Calculated properties

r2SCAN on HSE06 geometries predicts that interstitial Ti in monoclinic HfO2 (P21/c) (charge +1, spin 1/2, about Ci symmetry, nucleus: Ti with 6 O at 2.02 to 2.52 Å and 2 Hf at 2.51 Å, part of the defect and with the most spin) (remark: transition-metal guests' couplings missed their lab check; much of the isotropic part may be the PAW potential's error; the orbital term is left out, and may be large; in a test radical the isotropic part was over 25% off the all-electron value) has a ⁴⁷Ti Fermi contact term a<sub>iso</sub> of -8.65 MHz.

RPBE//rev-vdW-DF2 predicts that the dissociation of adsorbed CH<sub>3</sub>C(CH)OH into adsorbed CH<sub>3</sub>C(C)OH and H on Rh(211) has an activation energy (E<sub>a</sub>) relative to the adsorbed reactant state of 0.58 eV.

optB88-vdW//rev-vdW-DF2 gives layer of F adatoms on the (110) surface of CoSi<sub>2</sub> with mixed Co-Si termination (1.21 nm² cell) (remark: not checked against measurements; lies above a mixture of thinner and denser layers in rev-vdW-DF2) an average formation energy per adsorbed species at 4.9 per square nanometre, relative to F<sub>2</sub> in the gas phase of -3.83 eV.

r2SCAN+rVV10 gives Pd interstitial inside the layer of free-standing monolayer 2H-WSe<sub>2</sub> (remark: the same atoms are lower as another defect; such values missed their lab check) a double donor level (+1/+2) above E<sub>v</sub> of -0.40 eV, a double donor level (+1/+2) below E<sub>c</sub> of 2.10 eV, a Fermi-level position of the +2/+1 charge-state transition, with the vacuum level as zero of -5.74 eV, a donor level (0/+1) above E<sub>v</sub> of 0.46 eV, a donor level (0/+1) below E<sub>c</sub> of 1.24 eV and a Fermi-level position of the +1/0 charge-state transition, with the vacuum level as zero of -4.88 eV.